{"formula": "cleavage of CHOH* into CH* and OH* on IrSi(011) terminated by Si (axis convention b < a < c)", "xc": "r2SCAN+rVV10//rev-vdW-DF2", "remark": "not checked against measurements", "reaction energy with each species adsorbed separately [eV]": -0.92}
{"formula": "substitutional F at the O site in a-InGaZnO with In:Ga:Zn = 3:2:1", "case": "Fermi level at the conduction band edge, reference states ½F2 and ½O2, oxygen site with original nearest neighbors Ga (1.84 Å) and In (2.08, 2.11 Å)", "xc": "HSE06 (relaxed in HSE06)", "remark": "a learned potential made the glass; not checked against measurements; one site in one model", "defect formation energy, q = +1 [eV]": -1.07}
{"formula": "freestanding anatase (I41/amd) TiO2 (100) slab with 8 cation layers", "case": "ε∥ = +2% (biaxial), no surface passivation", "xc": "one-shot HSE06 on r2SCAN+rVV10 orbitals and geometries", "remark": "not checked against measurements; one-shot gaps come out too wide in this compound; the k-mesh can miss a band edge", "electron affinity averaged over both surfaces [eV]": 3.92, "calculated energy band gap (counting any surface states) [eV]": 4.17}
{"formula": "antipolar Pbca ZrO2 (100) slab in vacuum (8 cation layers)", "case": "pristine surface, indexed using lattice parameters 10.1, 5.3 and 5.1 Å", "xc": "PBEsol on r2SCAN+rVV10 geometries", "remark": "not checked against measurements", "γ_surf (mean of both faces) [J/m²]": 1.73, "relative energy ΔE referenced to monoclinic P21/c bulk [meV per cation]": 401.4, "energy of the uncleaved crystal above the bulk monoclinic phase (space group P21/c) [meV per cation]": 41.0, "absolute value of the vacuum-level discontinuity across the film [eV]": 0.00}
{"formula": "gaseous WI", "case": "name: tungsten monoiodide", "xc": "ωB97X-D3(BJ)", "vibrational zero-point energy [eV]": 0.014, "harmonic vibrational wavenumber [cm-1]": 219}
{"formula": "bare GaN(10-10)", "case": "C atom (bonded to 3 H and C) of intact adsorbed acetic acid, coverage 1.01 per nm²", "xc": "PBEsol ΔSCF on r2SCAN+rVV10 geometries", "remark": "its lab check passed, but had no case like this; at best metastable, as a reacted form is lower", "carbon 1s ionisation energy referred to the adsorbate-free surface's vacuum level after calibration against a single measured line [eV]": 288.94}
{"formula": "breaking of the Si-O bond in a cluster model of SiO2, SiF3-OSiH3, on reaction with HF in the aqueous phase", "case": "extra explicit waters: 3, etchant: 1 M, mechanism: associative", "xc": "r2SCAN-D4/SMD//B3LYP-D4", "remark": "this method missed its lab check", "Gibbs free energy of association of the separated reactants into the reactant complex at 25 °C [kJ/mol]": 19.2, "first transition-state Gibbs energy referenced to infinitely separated reactants (silicon–fluorine bond formation and 2 hydrogen transfers, 25 °C) [kJ/mol]": 26.2, "relative free energy ΔG of the adduct IM1 at 25 °C (separated reactants taken as zero) [kJ/mol]": -7.0, "free energy of the Si–O bond-forming/H-transfer transition state TS2 at 25 °C relative to the reactants at infinite separation [kJ/mol]": 15.2, "ΔG of the second intermediate vs. separated reactants (adduct, 25 °C) [kJ/mol]": 4.6, "G(INT3, adduct) − G(separated reactants) at 25 °C [kJ/mol]": -1.5}
{"formula": "reaction Ni(CO)2(PH3)(g) + e⁻ → Ni(CO)(PH3)(g) + CO⁺(g) + 2e⁻", "xc": "PBE0-D3(BJ)//ωB97X-D3(BJ)", "remark": "not checked against measurements", "0 K thermochemical threshold energy [eV]": 15.55}
{"formula": "α-cristobalite SiO2(101) with 4.9 single Si-OH groups per nm²", "case": "reaction O-H* + Hf(MeCp)2Me(OMe) → O-Hf(MeCp)2(OMe)* + CH4 (first ligand exchange), 1.63 nm² slab cell", "xc": "r2SCAN+rVV10", "difference in zero-point energy between the transition state and the adsorbed state [eV]": -0.12, "ZPE correction to the apparent activation barrier, measured from the separated reactants [eV]": -0.12, "change in zero-point energy on adsorption, before reaction [eV]": -0.01, "zero-point energy correction to the reaction energy from the separated reactants to the separated products [eV]": -0.04}
{"formula": "bare Ru(0001) slab", "case": "C atom (bonded to O and Ru, and to 3 Ru of the surface; one of 3 alike) of intact adsorbed tricarbonyl(2,3-dimethylbutadiene)ruthenium, adsorbed at an areal density of 0.99/nm²", "xc": "r2SCAN ΔSCF on r2SCAN+rVV10 geometries", "remark": "not checked against measurements; at best metastable, as a reacted form is lower", "shift in carbon 1s binding energy, after adding the work function of the surface without adsorbates, from that of carbon bonded to oxygen and ruthenium in Ru(dmbd)(CO)3 vapor [eV]": -2.61, "initial-state part of the C 1s shift (relative to C bonded to O and Ru in gaseous Ru(dmbd)(CO)3, after adding the adsorbate-free surface's work function) [eV]": 0.56, "final-state (screening) part of the C 1s shift (relative to C bonded to O and Ru in gaseous Ru(dmbd)(CO)3, after adding the adsorbate-free surface's work function) [eV]": -3.17}
{"formula": "cubic Mo", "sg": "Im-3m, No. 229", "case": "vacancy", "xc": "RPBE", "remark": "the same calculation in r2SCAN missed its lab check on diffusion in compounds, but not in pure metals", "formation energy E_f [eV]": 2.79}
{"formula": "gas-phase reaction Sb(NCO)3 → Sb(NCO)2 + NCO", "xc": "PBE0-D3(BJ)", "remark": "not checked against measurements", "bond strength as the dissociation enthalpy at T = 298 K [kJ/mol]": 326.1, "reaction entropy ΔSr (298 K, 1 bar) [J/(mol K)]": 159}
{"formula": "Ta(CH3)4Cl(a) + H(a) → Ta(CH3)3Cl(a) + CH4(a) on Al3Ta(110) (Al-terminated)", "xc": "harmonic transition-state theory on RPBE//rev-vdW-DF2", "remark": "a lower path, on which other bonds change too, may exist; a lower minimum lies just before the saddle", "log10 k_fwd (s⁻¹ per site, unit coverages) at 200 °C": 9.2, "log10 k_fwd (s⁻¹ per site, unit coverages) at 300 °C": 10.0, "log10 k_fwd (s⁻¹ per site, unit coverages) at 400 °C": 10.5}
{"formula": "a-InGaZnO (In:Ga:Zn = 1:3:2)", "case": "Ga atom (bonded to 4 O; 3.48 Å from the defect) at interstitial H (charge +1; as a hydroxyl; nearest metals Ga at 2.3 Å, Zn at 2.4 Å, Zn at 2.7 Å, Zn at 2.7 Å and Ga at 3.2 Å)", "xc": "HSE06 on r2SCAN geometries", "remark": "such values missed their lab check; a learned potential made the glass; the sign means little, as η is near 1", "⁷¹Ga quadrupole coupling constant (C_Q) [MHz]": -21.3}
{"formula": "AlN(10-10) surface with every top-layer Al capped by one NH2 and every top-layer N capped by one H", "case": "reaction N-AlEt2* + NH3 + NH3 → N-AlEt(NH2)* + C2H6 + NH3 (co-reactant's ligand exchange; following N-H* + AlEt3 → N-AlEt2* + C2H6; the grafted Al is bonded to one N and one NH2 of the surface), 0.93 nm² slab cell", "xc": "transition-state theory on r2SCAN+rVV10", "remark": "this method missed its lab check on barriers; a higher saddle may lie on the way; a lower path may exist", "log k (base 10, s⁻¹) referenced to the adsorbed state, T = 100 °C": -11.8, "log k (base 10, s⁻¹) referenced to the adsorbed state, T = 200 °C": -7.1, "log k (base 10, s⁻¹) referenced to the adsorbed state, T = 300 °C": -4.1, "log k (base 10, s⁻¹) referenced to the adsorbed state, T = 400 °C": -2.0}
{"formula": "Br⁻ formation from gaseous InBr3 by electron-induced ion-pair dissociation, leaving InBr2⁺", "xc": "B2GP-PLYP-D3(BJ)//ωB97X-D3(BJ)", "remark": "not checked against measurements", "0 K thermochemical threshold energy [eV]": 7.69}
{"formula": "Cu–Os pair (neutral atoms, isolated)", "case": "lowest state found, impact parameter b = 0, vs. Ecm", "xc": "scalar-relativistic PBE0", "remark": "not checked against measurements; lacks spin-orbit coupling, which matters here", "classical turning point at 1 eV [Å]": 1.853, "classical turning point at 3 eV [Å]": 1.750, "classical turning point at 10 eV [Å]": 1.561, "classical turning point at 30 eV [Å]": 1.336, "classical turning point at 100 eV [Å]": 1.085}
{"formula": "InGaZnO4", "sg": "P2/m", "case": "Hf on In's site next to a vacancy of O, with its cations ordered, on the In site with 6 O neighbours at a mean 2.19 Å and the O site with 1 Ga + 3 In neighbours at a mean 2.15 Å, net spin 1 μB at charge +2 and 0 μB at charge +1, in a metastable form at charge +1", "xc": "DD-r2SCAN", "remark": "one charge is never the lowest (negative U); the pair isn't bound at some charges; such barriers missed their lab check, and real ones can be far lower", "Eb,n (classical, CC diagram, q = +2 before capture) [eV]": 0.00, "electron capture barrier from Marcus theory (initial charge state +2) [eV]": 0.01, "Eb,p (classical, CC diagram, q = +1 before capture) [eV]": 1.01, "non-radiative hole-capture barrier by Marcus theory, starting from charge state +1 [eV]": 1.21}
{"formula": "the reaction Al(CH3CH(CH2)CH3)2* → Al(CH3CH(CH2)CH3)* + CH3CH(CH2)CH3* on Al/Ir-terminated IrAl(110)", "xc": "r2SCAN+rVV10//rev-vdW-DF2", "remark": "the same calculation in rev-vdW-DF2 missed its lab check", "ETS − EIS, with the adsorbed reactant as initial state [eV]": 0.43}
{"formula": "Br atom transfer from adsorbed SiBr2I to the Si-terminated TaSi2(10-12) surface, leaving SiBrI*", "xc": "harmonic transition-state theory on RPBE//rev-vdW-DF2", "log10 k_fwd (s⁻¹) at 200 °C": 9.7, "log10 k_fwd (s⁻¹) at 300 °C": 10.2, "log10 k_fwd (s⁻¹) at 400 °C": 10.6, "log10 of the reverse rate constant in s⁻¹ at 300 °C, per site at unit coverages": 8.6}
{"formula": "Pt/a-SiO2/Pt junction with (111)-oriented electrodes", "case": "Pt atom (bonded to 12 Pt at 2.73 to 2.85 Å; 4.5 Å into the electrode from the electrode's outer plane) in a stack", "xc": "r2SCAN", "remark": "one small model of the interface; the stack has a lower, rebuilt form", "ground-state net Bader charge on the platinum atom [e]": 0.01}
{"formula": "a free-standing (010) film of 6 cation layers cut from monoclinic (P21/c) Hf0.5Zr0.5O2", "case": "Hf and Zr in alternate planes, with 1 HCl taken up on each face per 27 Å² cell", "xc": "r2SCAN+rVV10", "remark": "not checked against measurements; sensitive to the arrangement of H", "absolute value of the vacuum-level discontinuity across the film [eV]": 0.04, "ionisation potential shift relative to the clean slab (measured from the bulk valence band maximum, averaged over the two faces) [eV]": 0.19}
{"formula": "BH2N(C(CH3)(NCH3))(CH3)* → BHN(C(CH3)(NCH3))(CH3)* + H* on the Ni(111) surface", "xc": "r2SCAN+rVV10//rev-vdW-DF2", "remark": "the same calculation in rev-vdW-DF2 missed its lab check", "ETS − EIS, with the adsorbed reactant as initial state [eV]": 0.37, "Ea,app (from the gas-phase reactant) [eV]": -2.47}
{"formula": "a-C:H with 36 at.% H (modeled as C96H54)", "case": "one CO2 molecule", "xc": "transition-state theory on r2SCAN on r2SCAN+rVV10 geometries", "remark": "not checked against measurements; the glass is a bond-switching model; for the intact gas, which may also react with the glass; uncertain by an order of magnitude or more; a real film may be far more permeable", "log10 permeability in mol/(m s Pa) at 200 °C (dilute-gas limit, median of 5 cells)": -40.7, "log10 permeability in mol/(m s Pa) at 400 °C (dilute-gas limit, median of 5 cells)": -33.4}
{"formula": "hydroxylated α-Al2O3(0001) with 15.3 bridging OH/nm²", "case": "reaction O-H* + Hf(MeCp)2Me(OMe) → O-Hf(MeCp)2(OMe)* + CH4 (first ligand exchange), 1.37 nm² slab cell", "xc": "HSE06-D3(BJ)//r2SCAN+rVV10", "remark": "not checked against measurements", "ΔE_ads before reaction (negative if bound) [eV]": -1.12, "energy of reaction between isolated reactants and isolated products [eV]": -1.32, "reaction energy at the most stable site found, from separated reactants to separated products [eV]": -2.16, "product-complex energy relative to the separated reactants (products adsorbed, not yet desorbed) [eV]": -1.58, "ΔE_des of the gaseous product [eV]": 0.26}
{"formula": "clean p(2×2)-reconstructed Ge(100) surface with buckled dimers", "case": "removal of one surface atom as Ge(g), lateral cell area of 1.28 nm²", "xc": "HSE06//r2SCAN+rVV10", "remark": "not checked against measurements; an upper bound", "minimum removal energy over the sites sampled, any ligands coming from the surface [eV]": 4.93}
{"formula": "O dangling bond (backed by one Si) near the interface of SiO2 on the polar faces of 4H-SiC", "case": "3.3 Å into the amorphous SiO2 from interface 1, the Si face, (0001), of 4H-SiC against SiO2, total charge 0, reaction: O-H → bare O + H on a nearby anion", "xc": "r2SCAN + transition-state theory with a kT/h prefactor", "remark": "one path at one site in one model; not checked against measurements", "log10(kf/s⁻¹) with zero-point energy correction at 125 °C": -19.2, "log10(kf/s⁻¹) with zero-point energy correction at 400 °C": -5.9}
{"formula": "yttrium-substituted ZrO2 in the polar oIII phase (Pca2_1, 12.5 cat.% dopant aggregated on neighboring cation sites, compensated by V_O on 3.12% of the O sublattice)", "case": "zero stress, Zr28Y4O62 supercell, single domain, axis 1 ∥ long axis, axis 3 ∥ P (fluorite reference)", "xc": "r2SCAN", "remark": "not checked against measurements; the polar phase is strongly distorted", "C44 [GPa]": 68, "C55 [GPa]": 58, "C66 [GPa]": 86}
{"formula": "rhombohedral LiNbO3", "sg": "R3c, No. 161", "case": "molybdenum-for-niobium substitution", "xc": "HSE06", "nearest-neighbor Mo-O distance (charge state -2) [Å]": 2.05, "displacement of Mo from the lattice site in charge state -2 [Å]": 0.16}
{"formula": "gas-phase dissociative electron attachment e⁻ + B(OiPr) → B + OiPr⁻", "xc": "CCSD(T)//ωB97X-D3(BJ)", "remark": "not checked against measurements", "0 K thermochemical threshold energy [eV]": 4.46}
{"formula": "monoclinic HfO2 (P21/c) alloyed with Ce at 9.38% of the metal sites", "case": "relaxed lattice parameters and positions (zero stress), one Hf29Ce3O64 SQS, no configurational averaging", "xc": "LDA", "tr(ε^S)/3 (static, relative)": 18.8, "lowest principal low-frequency permittivity at constant strain, electronic plus ionic": 15.7, "intermediate principal value of the clamped static dielectric tensor": 19.3, "largest eigenvalue of the static dielectric tensor at fixed strain": 21.4}
{"formula": "pseudomorphic rhodium on osmium (0001)", "case": "overlayer coverage Θ = 1 monolayer", "xc": "r2SCAN+rVV10", "Φ [eV]": 5.04, "minimum first-layer–substrate Os distance [Å]": 2.64, "Bader charge q per atom, first atomic layer [e]": -0.11, "layer-resolved Hirshfeld spin moment per atom of the top layer, absolute value [Bohr magnetons]": 0.38, "Ed − EF of the surface layer [eV]": -2.02}